Task: estimate the HSE06 (relaxed in HSE06) result for molecular O2 trapped interstitially in an amorphous In/Ga/Zn oxide, In:Ga:Zn = 3:2:1 (average over sites adjacent to voids) (remark: a learned potential made the glass; not checked against measurements, and a related check on crystals missed).
Answer: effective correlation energy U 0.27 eV

Q: What does DFT-r2SCAN give for the molecular O2 interstitial defect in amorphous InZnO (In/Zn = 2/1) (site: beside a void, form at q = 0: triplet O2, metal bonds: none on either O) (remark: a learned potential made the glass; not checked against measurements, and a related check on crystals missed; one site in one model)?
A: The effective correlation energy U is 0.28 eV.

Task: estimate the DFT-r2SCAN result for an O vacancy near the SiO2/Si(001) interface (model 3) (2-coordinated site (all Si) in amorphous SiO2, 5.6 Å away from interface 1) (remark: one site in one model; not converged with the cell's size; the same calculation in HSE06 missed its lab check).
Answer: effective correlation energy U (charge +1) -1.71 eV

Q: What does TASK give for V_O near the HfSiO4/Si(001) interface (lower Si(001) face, interface 2 with a-HfSiO4, site 5.7 Å into the HfSiO4, bonded to 2 Si) (remark: one site in one model; not converged with the cell's size; a lower structure may be missing; the same calculation in HSE06 missed its lab check)?
A: The effective correlation energy U (charge +1) is -1.29 eV.

Q: What does DFT-HSE06 give for O-vacancy defect near the interface of an amorphous Al2O3 film on amorphous In3GaZn2O8 (layer: amorphous In3GaZn2O8, distance from interface 2: 2.8 Å, bonded atoms: 1 Ga + 1 In + 1 Zn) (remark: one site in one model; includes a wider rearrangement of the stack; not converged with the cell's size; a lower structure may be missing; this method missed its lab check)?
A: The effective correlation energy U (charge +1) is -0.95 eV.

Task: estimate the DD-PBE0 result for N_O in amorphous In-Ga-Zn-O (In:Ga:Zn = 2:2:1) (O site with d(O–Ga) = 1.79 Å and d(O–In) = 2.10, 2.12 Å in the defect-free cell) (remark: a learned potential made the glass; not checked against measurements, and a related check on crystals missed; a single hole may be bound too weakly; one site in one model).
Answer: effective correlation energy U 1.32 eV

Task: estimate the DD-PBE0 result for molecular O2 trapped interstitially in an amorphous In/Ga/Zn oxide, In:Ga:Zn = 2:3:1 (average over sites adjacent to voids) (remark: a learned potential made the glass; not checked against measurements, and a related check on crystals missed).
Answer: effective correlation energy U -0.12 eV

Q: What does HISS give for oxygen interstitial in a-InGaZnO4 (at a site where it rests at charge 0 as a peroxide ion, with O bonded to Ga at 1.94 Å, Ga at 2.32 Å, and O bonded to Ga at 1.89 Å, Zn at 2.27 Å, Zn at 2.36 Å) (remark: a learned potential made the glass; not checked against measurements, and a related check on crystals missed; a single hole may be bound too weakly; one site in one model)?
A: The effective correlation energy U is -1.42 eV.

Task: estimate the DFT-r2SCAN result for V_As near the interface of Al2O3 with cation-terminated In0.5Ga0.5As(001) (interface 2: lower cation-terminated In0.5Ga0.5As(001) against Al2O3, depth in In0.5Ga0.5As: 4.8 Å, nearest neighbors of site: 2 Ga + 2 In) (remark: one site in one model; the defect moves or rebonds away from this site; includes a wider rearrangement of the stack; not converged with the cell's size; the same calculation in HSE06 missed its lab check).
Answer: effective correlation energy U (charge -2) -0.12 eV

Q: What does DD-PBE0 give for O_i defect in amorphous In-Ga oxide, cation ratio In:Ga = 3:1 (site relaxing to a peroxide at q = 0, first O: d(O–In) = 2.11, 2.13 Å, second O: d(O–In) = 2.12 Å, d(O–Ga) = 2.14 Å) (remark: a learned potential made the glass; not checked against measurements, and a related check on crystals missed; a single hole may be bound too weakly; one site in one model; includes a lasting rearrangement of the glass)?
A: The effective correlation energy U is -1.11 eV.

Q: What does DFT-r2SCAN give for holes self-trapped as a peroxide in the +2 charge state in amorphous indium gallium oxide (In:Ga atomic ratio 2:1) (located within a few Å of an O atom contributing to the VBM, whose bonds were originally 1.86 and 1.87 Å to Ga and 2.15 Å to In) (remark: a learned potential made the glass; not checked against measurements, and a related check on crystals missed; a single hole may be bound too weakly; one site in one model; includes a lasting rearrangement of the glass)?
A: The effective correlation energy U is -0.36 eV.

Q: What does DFT-HSE06 give for interstitial-type Hf defect near the interface of a monoclinic HfO2(001) layer on non-crystalline SiO2 (1.1 Å from interface 2 in a-SiO2, bonded to 5 O for q = +4 and to 6 O for q = -2) (remark: one site in one model; includes a wider rearrangement of the stack; the defect moves or rebonds away from this site; this method missed its lab check)?
A: The effective correlation energy U (charge +2) is 2.15 eV, the effective correlation energy U (charge +1) is -0.98 eV, the effective correlation energy U (charge 0) is 2.14 eV and the effective correlation energy U (charge -1) is -0.29 eV.

Task: estimate the TASK result for an N vacancy near the interface of Si3N4 on Si(001) (1.6 Å into the amorphous Si3N4 from interface 2, at a site bonded to 3 Si) (remark: one site in one model; the same calculation in HSE06 missed its lab check).
Answer: effective correlation energy U (charge 0) 0.08 eV

Task: estimate the HSE06+D3(BJ) result for near-interface V_O, amorphous HfO2 on 1L WS2 (3-coordinated site (all Hf) in amorphous HfO2, 6.1 Å away from interface 1) (remark: one site in one model; includes a wider rearrangement of the stack; not converged with the cell's size; a lower structure may be missing; this method missed its lab check).
Answer: effective correlation energy U (charge +1) -0.07 eV

Q: What does DFT-HSE06 give for N_O in a-In2O3 (O site, first coordination shell in the undefected structure: 3 In at 2.07, 2.08, 2.14 Å) (remark: a learned potential made the glass; not checked against measurements, and a related check on crystals missed; a single hole may be bound too weakly; one site in one model)?
A: The effective correlation energy U is 0.54 eV.

Task: estimate the HISS result for an N vacancy near the interface of Si3N4 on the polar faces of GaN (6.0 Å into GaN from interface 2, N-polarity (000-1) face of GaN touching Si3N4, 4 bonds to Ga) (remark: one site in one model; the same calculation in HSE06 missed its lab check).
Answer: effective correlation energy U (charge +2) -0.03 eV, effective correlation energy U (charge +1) 2.88 eV and effective correlation energy U (charge 0) 0.10 eV